Relaxed structures from a DFT study of O on P's site at the In core of the 30° Shockley partial in InP (F-43m)

They can include metastable forms and reference structures, such as a clean host or a free molecule. Learned potentials proposed many of the starting structures, and made any amorphous part.

The defect in the dipole's cell (In288OP287, charge +1), relaxed in r2SCAN:
576
Lattice="22.3452 -20.4671 0.9988 21.172 20.4671 -0.9253 0 0 16.707" pbc="T T T"
P 13.013 9.786 -0.385
In 27.551 7.215 -0.263
P 27.515 9.771 -0.257
In 15.447 10.61 -0.252
In 29.909 10.642 -0.341
P 17.894 6.388 -0.222
P 25.143 6.373 -0.2
In 20.313 7.227 -0.19
P 20.286 9.782 -0.196
In 22.699 10.63 -0.198
P 15.496 13.168 -0.198
P 22.7 13.186 -0.153
In 25.106 14.037 -0.193
In 17.912 14.039 -0.148
P 17.974 16.596 -0.052
P 25.127 16.592 -0.107
In 15.855 0.443 0.032
In 20.396 17.47 -0.041
P 13.518 -0.48 0.14
In 13.545 -3.036 0.294
P 30.541 -7.229 0.394
P 33.03 -3.776 0.395
In 11.178 -6.57 0.487
In 32.969 -6.35 0.54
P 11.223 -4.054 0.497
P 8.738 -7.284 0.624
In 6.344 -3.004 0.743
In 35.455 -2.947 0.913
P 6.393 -0.441 0.876
In 4.059 0.469 0.999
P 42.955 -0.438 1.104
In 40.558 0.424 1.169
P 35.627 -0.411 1.296
P 4.407 3.004 1.251
In 6.858 3.832 1.31
P 6.922 6.389 1.425
In 35.931 3.878 1.511
P 9.974 -0.639 1.634
P 35.973 6.43 1.556
In 9.36 7.203 1.623
P 11.89 2.925 1.721
P 33.525 3.122 1.677
In 31.147 7.282 1.694
P 31.132 9.828 1.728
In 11.801 10.656 1.687
In 14.301 3.826 1.849
In 28.839 3.796 1.845
P 14.244 6.384 1.775
P 28.77 6.362 1.807
P 16.661 9.777 1.848
In 26.312 10.628 1.837
P 31.278 -0.463 1.943
P 26.433 2.96 1.934
P 21.523 6.377 1.905
In 16.672 7.22 1.862
In 23.934 7.225 1.888
P 23.904 9.781 1.887
In 19.08 10.629 1.894
P 19.101 13.188 1.945
P 26.305 13.184 1.88
In 21.514 14.045 1.95
In 26.584 0.408 2.033
P 19.18 2.976 1.952
In 21.592 3.823 1.961
P 21.566 16.602 2.046
In 23.978 17.468 2.011
P 24.182 -0.445 2.087
In 12.242 0.412 2.143
In 19.34 0.427 2.126
P 21.943 -3.837 2.248
In 24.36 -2.995 2.237
P 16.94 -0.425 2.184
P 19.526 -17.485 2.3
In 21.934 -16.621 2.253
P 22.005 -14.063 2.338
In 24.421 -13.213 2.344
In 21.997 -6.393 2.336
P 29.244 -3.847 2.33
In 17.097 -2.979 2.296
In 33.515 0.658 2.32
In 17.203 -13.195 2.398
P 24.446 -10.653 2.374
P 17.205 -10.641 2.427
In 19.612 -9.795 2.376
In 26.865 -9.811 2.419
P 26.86 -7.25 2.384
P 19.587 -7.238 2.357
In 14.753 -6.406 2.449
P 14.705 -3.848 2.409
In 31.655 -2.952 2.369
In 29.281 -6.404 2.457
In 9.96 -3.104 2.481
P 31.73 -10.687 2.57
In 12.376 -9.822 2.567
P 12.358 -7.272 2.611
P 34.179 -7.236 2.646
In 7.533 -6.435 2.72
P 7.555 -3.883 2.782
In 7.823 0.429 2.808
In 36.613 -6.412 2.862
P 36.68 -3.855 2.976
In 39.122 -3.01 3.045
P 2.973 -0.439 3.106
P 39.374 -0.461 3.247
In 0.584 0.435 3.165
In 36.988 0.376 3.357
P 8.135 2.93 3.382
P 37.1 2.958 3.57
P 10.585 6.31 3.734
In 34.778 7.267 3.661
In 10.591 3.725 3.75
In 32.384 3.99 3.79
P 32.347 6.516 3.787
In 13.002 7.211 3.848
P 13.009 9.785 3.798
In 29.928 10.658 3.828
P 30.038 2.971 3.938
In 27.559 7.233 3.893
P 27.527 9.789 3.911
In 15.436 10.63 3.923
P 15.522 2.976 3.977
In 17.952 3.815 4.029
In 25.216 3.822 4.012
P 17.889 6.372 3.963
P 25.154 6.378 3.968
In 20.309 7.222 3.991
P 20.288 9.78 3.984
In 22.703 10.633 3.981
P 15.461 13.194 3.964
P 22.717 13.193 4.028
In 17.887 14.039 4.033
In 25.127 14.051 3.986
In 30.114 0.397 4.054
P 22.815 2.969 4.051
P 17.945 16.596 4.145
P 25.185 16.614 4.074
In 20.366 17.463 4.145
P 27.729 -0.45 4.167
P 20.579 -0.439 4.196
In 15.655 0.429 4.237
In 22.971 0.419 4.163
P 23.129 -17.475 4.34
In 25.55 -16.614 4.346
In 20.717 -2.99 4.327
In 18.319 -16.629 4.399
P 25.628 -14.056 4.437
In 20.798 -13.211 4.432
P 23.207 -7.246 4.434
In 18.379 -6.396 4.449
P 18.316 -3.841 4.373
P 25.559 -3.849 4.358
In 27.971 -2.991 4.375
P 13.217 -0.433 4.37
P 18.39 -14.066 4.475
In 28.052 -13.212 4.504
P 20.813 -10.651 4.464
P 28.092 -10.648 4.52
In 16.005 -9.8 4.527
In 23.226 -9.804 4.458
P 15.977 -7.248 4.52
In 25.623 -6.405 4.456
P 33.009 -3.738 4.511
In 13.474 -2.985 4.477
P 13.605 -10.657 4.622
In 30.518 -9.801 4.635
P 30.534 -7.225 4.57
In 11.116 -6.36 4.673
In 32.952 -6.322 4.687
P 11.057 -3.768 4.691
P 8.734 -7.256 4.798
In 6.43 -2.998 4.914
P 6.736 -0.438 5.002
In 35.466 -2.963 5.054
In 4.29 0.427 5.143
In 33.594 0.663 5.114
P 42.887 -0.445 5.299
In 40.501 0.429 5.377
P 4.444 2.983 5.418
P 35.835 -0.464 5.488
In 6.882 3.816 5.467
P 6.933 6.38 5.588
In 35.956 3.899 5.674
P 35.98 6.445 5.74
P 33.566 3.108 5.849
In 9.364 7.205 5.791
P 11.84 2.893 5.931
In 31.143 7.305 5.891
P 31.131 9.846 5.91
In 11.795 10.676 5.86
In 14.27 3.805 6.042
In 28.8 3.858 5.987
P 14.225 6.374 5.966
P 28.756 6.409 5.983
In 16.659 7.216 6.037
P 16.65 9.777 6.019
In 26.316 10.615 6.013
P 31.454 -0.368 6.137
P 19.192 2.973 6.126
P 26.413 2.978 6.109
In 21.604 3.819 6.135
P 21.531 6.373 6.079
In 23.943 7.218 6.06
P 23.907 9.774 6.062
In 19.073 10.627 6.07
P 19.095 13.186 6.115
P 26.303 13.171 6.063
In 21.51 14.045 6.121
In 26.517 0.428 6.229
P 21.558 16.604 6.221
In 23.974 17.478 6.173
P 16.967 -0.436 6.279
P 24.135 -0.444 6.281
In 19.362 0.423 6.261
In 21.924 -16.617 6.435
P 21.905 -3.845 6.436
In 24.304 -2.993 6.414
P 19.513 -17.48 6.479
P 22.001 -14.059 6.516
In 24.415 -13.202 6.522
P 24.446 -10.643 6.55
P 19.582 -7.239 6.544
In 21.993 -6.399 6.52
P 14.711 -3.856 6.535
P 29.239 -3.816 6.497
In 17.103 -2.988 6.452
In 31.652 -2.892 6.47
In 17.211 -13.189 6.576
P 17.205 -10.636 6.613
In 19.613 -9.794 6.559
In 26.867 -9.803 6.597
P 26.861 -7.24 6.558
In 14.76 -6.411 6.606
In 29.278 -6.382 6.625
In 12.101 0.406 6.567
P 31.73 -10.685 6.741
In 12.38 -9.825 6.703
P 12.363 -7.276 6.7
P 34.158 -7.213 6.812
In 7.53 -6.452 6.908
In 9.926 -3.101 6.92
In 36.596 -6.404 7.045
P 7.527 -3.904 7.003
P 36.631 -3.846 7.172
In 39.079 -2.995 7.234
P 3.003 -0.426 7.199
In 7.681 0.451 7.235
In 0.607 0.435 7.289
P 39.316 -0.444 7.465
In 36.935 0.464 7.595
P 8.091 2.972 7.586
P 9.931 -0.627 7.744
P 37.101 3.014 7.76
In 34.769 7.282 7.842
In 10.561 3.753 7.948
In 32.368 3.922 7.931
P 10.575 6.337 7.916
P 32.355 6.47 7.954
In 12.991 7.244 8.031
P 12.992 9.83 7.99
In 29.911 10.644 8.012
In 30.122 0.532 8.106
P 15.555 2.979 8.146
P 29.985 3.058 8.092
P 17.898 6.387 8.133
In 27.551 7.219 8.092
P 27.517 9.774 8.098
In 15.435 10.631 8.099
P 15.467 13.194 8.13
P 22.812 2.967 8.238
In 17.97 3.835 8.197
In 25.216 3.822 8.204
P 25.145 6.374 8.154
In 20.318 7.224 8.163
P 20.29 9.78 8.156
In 22.704 10.626 8.155
P 22.703 13.183 8.201
In 17.891 14.046 8.205
In 25.109 14.033 8.16
P 25.13 16.589 8.247
P 27.76 -0.417 8.305
P 17.918 16.604 8.328
In 20.359 17.47 8.325
P 20.532 -0.434 8.388
In 15.858 0.444 8.387
In 22.933 0.414 8.363
P 23.136 -17.476 8.509
In 25.559 -16.615 8.505
P 25.513 -3.851 8.524
In 20.699 -2.985 8.521
In 27.89 -2.964 8.492
P 13.521 -0.478 8.494
In 18.334 -16.618 8.586
P 25.632 -14.057 8.604
In 20.803 -13.207 8.614
P 20.821 -10.648 8.643
In 23.233 -9.802 8.639
P 23.216 -7.244 8.614
In 18.364 -6.39 8.63
In 25.633 -6.407 8.637
P 18.294 -3.833 8.559
In 13.549 -3.034 8.648
P 18.396 -14.059 8.656
In 28.06 -13.222 8.671
P 28.09 -10.655 8.695
In 15.989 -9.794 8.707
P 15.957 -7.237 8.702
P 30.521 -7.23 8.737
P 32.983 -3.745 8.66
P 13.579 -10.629 8.802
In 30.515 -9.809 8.807
In 11.179 -6.568 8.84
In 32.928 -6.332 8.865
P 11.227 -4.051 8.85
P 8.74 -7.282 8.977
In 6.346 -3.005 9.097
In 35.415 -2.902 9.241
P 6.394 -0.44 9.231
In 4.061 0.473 9.355
P 42.953 -0.44 9.466
In 40.559 0.421 9.533
P 35.635 -0.385 9.625
P 4.41 3.009 9.605
In 6.862 3.842 9.665
P 6.927 6.403 9.779
In 35.935 3.882 9.878
P 35.976 6.433 9.915
P 9.976 -0.636 9.988
P 33.52 3.15 10.023
In 9.363 7.223 9.98
P 11.892 2.927 10.075
P 14.245 6.391 10.124
In 31.148 7.29 10.053
P 31.133 9.834 10.085
In 11.78 10.739 10.063
In 31.264 -2.767 10.152
P 31.234 -0.299 10.248
In 14.302 3.831 10.2
In 28.822 3.83 10.233
P 28.765 6.387 10.177
In 16.673 7.228 10.211
In 23.938 7.223 10.244
P 16.659 9.786 10.191
P 23.907 9.778 10.241
In 19.081 10.63 10.243
In 26.316 10.625 10.194
P 26.308 13.181 10.234
P 19.184 2.975 10.306
P 26.425 2.974 10.299
In 21.596 3.821 10.317
P 21.527 6.376 10.259
P 19.096 13.189 10.288
In 21.511 14.043 10.299
In 26.56 0.425 10.399
P 21.562 16.601 10.393
In 23.975 17.469 10.36
P 16.944 -0.426 10.538
P 24.169 -0.441 10.451
In 12.244 0.413 10.498
In 19.344 0.426 10.483
In 21.934 -16.621 10.611
P 29.088 -3.859 10.648
P 21.927 -3.839 10.616
In 24.335 -2.988 10.624
P 19.525 -17.487 10.66
P 22.008 -14.062 10.694
In 24.424 -13.21 10.7
P 24.451 -10.65 10.73
In 19.612 -9.795 10.732
P 19.586 -7.239 10.713
P 26.867 -7.244 10.744
In 21.996 -6.394 10.695
In 17.101 -2.98 10.653
In 33.543 0.691 10.658
In 17.205 -13.193 10.755
P 17.205 -10.64 10.783
In 26.87 -9.806 10.778
In 14.754 -6.405 10.803
In 29.297 -6.42 10.816
P 14.708 -3.847 10.763
In 9.963 -3.102 10.833
P 31.732 -10.658 10.924
In 12.378 -9.819 10.922
P 12.359 -7.269 10.965
P 34.134 -7.113 11.033
In 7.535 -6.435 11.074
P 7.559 -3.883 11.134
In 36.603 -6.401 11.201
In 7.826 0.433 11.16
P 36.546 -3.847 11.359
In 39.04 -3.01 11.43
P 2.973 -0.437 11.46
In 0.586 0.439 11.523
P 39.357 -0.468 11.607
In 36.958 0.325 11.74
P 8.136 2.935 11.735
P 37.085 2.922 11.935
In 34.778 7.268 12.017
In 10.593 3.73 12.102
In 32.385 3.992 12.149
P 10.586 6.318 12.085
P 32.346 6.516 12.145
P 13.009 9.802 12.137
In 13.002 7.222 12.191
In 29.927 10.658 12.186
P 15.524 2.973 12.325
P 30.043 2.961 12.305
P 17.89 6.374 12.31
P 25.153 6.38 12.33
In 20.309 7.221 12.342
In 27.558 7.235 12.268
P 20.29 9.779 12.332
P 27.527 9.79 12.274
In 15.44 10.638 12.27
In 22.704 10.632 12.333
P 15.459 13.201 12.304
In 25.128 14.051 12.337
In 30.105 0.386 12.445
P 22.814 2.971 12.412
In 17.953 3.816 12.38
In 25.214 3.825 12.383
P 22.718 13.192 12.375
In 17.888 14.035 12.38
P 25.189 16.614 12.419
P 27.722 -0.444 12.528
In 22.971 0.421 12.534
P 17.938 16.592 12.485
In 20.362 17.466 12.487
P 20.58 -0.438 12.557
In 15.657 0.427 12.589
P 23.136 -17.47 12.696
In 25.557 -16.601 12.7
P 18.318 -3.841 12.734
P 25.576 -3.846 12.728
In 20.718 -2.989 12.699
P 13.219 -0.434 12.723
In 18.305 -16.644 12.757
P 18.386 -14.078 12.83
P 25.644 -14.04 12.792
In 20.794 -13.215 12.787
P 20.814 -10.653 12.819
In 23.228 -9.803 12.813
P 23.213 -7.243 12.79
In 18.379 -6.395 12.804
In 25.631 -6.403 12.82
In 13.474 -2.986 12.831
In 27.985 -2.97 12.79
In 28.07 -13.183 12.859
P 28.127 -10.609 12.875
In 16.004 -9.801 12.882
P 15.977 -7.249 12.874
P 30.618 -7.121 12.936
P 13.604 -10.657 12.977
In 30.559 -9.731 12.992
In 11.116 -6.36 13.027
P 11.057 -3.768 13.044
P 8.734 -7.256 13.153
In 33.053 -6.148 13.164
In 6.433 -2.997 13.264
P 6.739 -0.436 13.354
O 33.31 -4.005 13.52
In 35.336 -3.133 13.526
In 4.294 0.43 13.494
In 33.595 0.658 13.452
P 42.879 -0.443 13.651
In 40.49 0.425 13.735
P 35.77 -0.58 13.845
P 4.447 2.986 13.77
In 6.884 3.822 13.819
P 6.936 6.388 13.941
In 35.953 3.891 14.031
P 35.978 6.438 14.094
In 9.365 7.214 14.141
P 33.564 3.095 14.203
In 11.806 10.662 14.213
P 11.839 2.889 14.281
P 14.229 6.365 14.303
P 28.761 6.382 14.348
In 31.141 7.297 14.252
P 31.129 9.839 14.267
P 31.522 -0.512 14.433
In 14.27 3.798 14.387
In 28.82 3.824 14.373
P 21.527 6.376 14.434
In 16.659 7.214 14.385
In 23.938 7.221 14.418
P 16.653 9.775 14.364
P 23.904 9.776 14.417
In 19.076 10.624 14.419
In 26.312 10.62 14.371
P 26.3 13.174 14.417
P 19.189 2.975 14.48
P 26.42 2.972 14.473
In 21.599 3.822 14.493
P 19.1 13.183 14.461
In 21.514 14.045 14.468
In 23.982 17.479 14.516
P 16.965 -0.436 14.634
P 24.149 -0.448 14.644
In 19.359 0.425 14.618
In 26.533 0.421 14.613
P 21.57 16.603 14.555
P 19.512 -17.485 14.833
In 21.923 -16.616 14.787
P 21.93 -3.84 14.799
P 29.381 -3.822 14.82
In 17.099 -2.988 14.808
In 24.341 -2.996 14.8
P 22.003 -14.058 14.869
In 17.208 -13.194 14.93
In 24.418 -13.198 14.875
P 24.454 -10.639 14.903
In 19.613 -9.795 14.912
P 19.584 -7.238 14.897
P 26.877 -7.235 14.915
In 21.995 -6.395 14.875
P 14.708 -3.858 14.89
In 31.894 -3.042 14.856
In 12.099 0.403 14.919
P 17.205 -10.639 14.967
In 26.877 -9.797 14.953
In 14.758 -6.413 14.961
In 29.295 -6.381 14.992
P 31.736 -10.671 15.095
In 12.377 -9.827 15.057
P 12.361 -7.278 15.054
P 34.206 -7.228 15.202
In 7.527 -6.451 15.262
In 9.924 -3.104 15.273
In 36.642 -6.434 15.43
P 7.524 -3.904 15.355
P 3.005 -0.426 15.547
P 36.681 -3.886 15.563
In 39.107 -2.994 15.584
In 0.609 0.436 15.638
In 7.681 0.45 15.587
P 39.291 -0.443 15.816
In 36.882 0.418 15.943
P 8.089 2.97 15.936
P 9.929 -0.629 16.098
P 37.091 2.979 16.107
In 34.763 7.276 16.194
In 10.559 3.747 16.298
In 32.366 3.894 16.295
P 10.575 6.328 16.263
P 32.354 6.447 16.308
P 30.02 2.937 16.441
In 12.998 7.212 16.374
In 30.223 0.375 16.488
P 15.551 2.978 16.497
P 22.81 2.967 16.591
In 17.965 3.836 16.55
In 25.215 3.819 16.56
P 20.533 -0.433 16.741
P 27.808 -0.45 16.659
In 22.935 0.415 16.717
P 23.138 -17.475 16.859
In 18.322 -16.63 16.937
In 25.56 -16.614 16.857
P 18.295 -3.833 16.912
P 25.624 -3.838 16.877
In 20.701 -2.985 16.872
In 28.06 -2.989 16.886
P 18.391 -14.068 17.008
P 25.633 -14.057 16.956
In 20.799 -13.21 16.965
In 28.061 -13.222 17.026
P 28.096 -10.656 17.049
P 20.822 -10.649 16.994
In 23.236 -9.799 16.99
P 23.223 -7.24 16.964
In 18.363 -6.39 16.982
In 25.64 -6.394 16.99
In 15.986 -9.798 17.059
P 15.956 -7.24 17.055
P 13.576 -10.635 17.154
In 30.521 -9.804 17.168
